Simulation summary

| Crystal | Space group | Case | Method | Remark | Surface energy [J/m2] |
|---|---|---|---|---|---|
| Ti₂ZrN₃(101̄0) surface | P3̄m1 | 5.3 Å thick layer | r2SCAN | - | 2.7 |
| TiAu2 | I4/mmm | (110) surface, 4.8 Å film | PBEsol | - | 1.4 |
| RuTa(112̄0) surface | R3̄m | 4.4 Å thick layer | LDA | doubtful: it includes the strain energy of another functional's geometry | 2.8 |
| BiTlSeTe(112̄0) surface | R3m | 4.4 Å thick layer | PBEsol | - | 0.3 |